Calculated properties

Task: estimate the DFT-r2SCAN result for a Zn atom (bonded to 4 O; 3.58 Å from the defect) at interstitial H (charge -1; as H on metal; nearest metals Zn at 1.8 Å, In at 2.0 Å, Zn at 2.1 Å, Ga at 3.1 Å and Ga at 3.4 Å) in amorphous InGaZnO4 (cooled at 3 K/ps) (remark: not checked against measurements; a learned potential made the glass; usually not the lowest form at this charge; includes a lasting rearrangement of the glass; without the cell's charged background, about 0.2 eV higher per unit of positive charge; with the core hole its sign may differ).
Answer: initial-state Zn 1s core-level shift (CLS) from the mean Zn binding energy in the defect-free film 0.09 eV and Zn 1s binding energy shift in the initial-state approximation, relative to the same atom without the defect 0.01 eV

Task: estimate the DFT-r2SCAN result for a Zn atom (bonded to 4 O; 2.27 Å from the defect) at an O vacancy holding two H (charge +2; as one H on metal and a hydroxyl; the missing O was bonded to 1 Ga and 2 Zn; nearest metals Ga at 1.8 Å, Zn at 1.9 Å, Zn at 2.9 Å, Ga at 3.3 Å and Zn at 3.4 Å) in amorphous In-Ga-Zn oxide (In:Ga:Zn = 1:1:4) (remark: not checked against measurements; a learned potential made the glass; without the cell's charged background, about 0.2 eV higher per unit of positive charge; with the core hole its sign may differ).
Answer: initial-state Zn 1s core-level shift (CLS) from the mean Zn binding energy in the defect-free film 0.37 eV and Zn 1s binding energy shift in the initial-state approximation, relative to the same atom without the defect 0.65 eV